Simulation summary

Calculations on the CdSe(110) (F-43m)/CdSnAs2(110) (I-42d) interface with r²SCAN+rVV10 with HSE06 band edges (remark: not checked against measurements) yield a valence offset (film less substrate) of -0.85 eV and a conduction offset (film less substrate) of 0.35 eV.

With r²SCAN+rVV10, we obtain for the Sr2Ge(001) (Pnma)/C(100) (Fd-3m) interface a shortest distance across of 2.05 Å.